Simulation summary

1. monoclinic Cu2SiS3, (13-3) face: r2SCAN+rVV10 (remark: may be polar) surface energy σ 0.67 J/m^2
2. tetragonal TlInTe2 (space group I4/mcm, tetragonal), (310) face: r2SCAN surface energy σ 0.24 J/m^2
3. Cu2B2Se3S (space group C2), (11-1) surface: r2SCAN surface energy σ 0.28 J/m^2
4. Sb2OSe2 (space group P4/nmm, tetragonal), (113) face: r2SCAN+rVV10 (remark: perhaps lowered by a distortion) surface energy σ 0.29 J/m^2
5. CsBe4P3 (space group P4/mmm), (001) surface: r2SCAN+rVV10 surface energy σ 0.44 J/m^2
6. Pt6Si5 (space group P2_1/m, monoclinic), (100) face: r2SCAN surface energy σ 1.52 J/m^2
7. Sc6O5 (space group C2/m, monoclinic), (10-1) face: r2SCAN surface energy σ 1.06 J/m^2
8. Ti3W13 (space group Amm2), (131) surface: r2SCAN surface energy σ 3.54 J/m^2
9. WMo2O6 (space group P2_1/c, monoclinic), (30-2) face: r2SCAN surface energy σ 1.86 J/m^2
10. LuYO2(O2) (space group Cm), (010) surface: r2SCAN surface energy σ 1.53 J/m^2
11. Hf3SnO8 (space group P2, monoclinic), (111) face: r2SCAN+rVV10 surface energy σ 1.68 J/m^2
12. ordered W0.5Mo0.5 (space group Cmmm, orthorhombic), (001) face: r2SCAN surface energy σ 3.27 J/m^2
13. Y3GeO7 (space group C2221), (110) surface: r2SCAN (remark: may be polar) surface energy σ 0.78 J/m^2
14. ZrTi2N (space group P6_3/mmc, hexagonal), (10-11) face: r2SCAN surface energy σ 1.99 J/m^2
15. BaLa2O2 (space group I4/mmm, tetragonal), (105) face: r2SCAN surface energy σ 0.48 J/m^2
16. HoScOs (space group P-62m, hexagonal), (11-21) face: r2SCAN surface energy σ 1.44 J/m^2
17. Y3RuGe2 (space group Pnma, orthorhombic), (102) face: PBEsol surface energy σ 1.23 J/m^2
18. Rb2Sb4S7 (space group P21/c), (10-2) surface: r2SCAN surface energy σ 0.17 J/m^2
19. Ga2AlN3 (space group Imm2, orthorhombic), (132) face: r2SCAN+rVV10 surface energy σ 2.42 J/m^2
20. MgAl2O4 (space group P2_1/m, monoclinic), (101) face: r2SCAN surface energy σ 1.01 J/m^2 [experiment: MgAl2O4 (spinel, Fd-3m): mean surface energy 1.8 J/m² (surface enthalpy, derived indirectly, oxide melt solution calorimetry)]
21. Ti4TaN5 (space group I4/m, tetragonal), (310) face: r2SCAN surface energy σ 1.47 J/m^2
22. Hf2ZrC2 (space group R-3m, rhombohedral), (01-15) face: r2SCAN surface energy σ 1.97 J/m^2
23. ZrNb3 (space group Immm, orthorhombic), (015) face: r2SCAN surface energy σ 2.03 J/m^2
24. AgZnGaSe3 (space group Cm), (100) surface: r2SCAN+rVV10 (remark: may be polar) surface energy σ 0.62 J/m^2
25. PdAg2S (space group Cmcm), (310) surface: r2SCAN+rVV10 surface energy σ 0.96 J/m^2
26. Cu2InBS4 (space group I-4), (101) surface: r2SCAN surface energy σ 0.38 J/m^2
27. Sb4Te2S (space group R-3m, rhombohedral), (10-17) face: r2SCAN+D4 (remark: perhaps lowered by a distortion) surface energy σ 0.41 J/m^2
28. LaFe2Al10 (space group Cmcm, orthorhombic), (010) face: r2SCAN surface energy σ 1.28 J/m^2
29. Cu2GaAlSe4 (space group I-4, tetragonal), (102) face: r2SCAN surface energy σ 0.51 J/m^2
30. Er5Pt2Tl4 (space group Pbam, orthorhombic), (010) face: r2SCAN surface energy σ 1.09 J/m^2
31. In2Ti5N3 (space group R-3m, rhombohedral), (01-12) face: r2SCAN surface energy σ 1.54 J/m^2
32. Ba3MoO6 (space group P2_1/c, monoclinic), (11-3) face: r2SCAN surface energy σ 0.62 J/m^2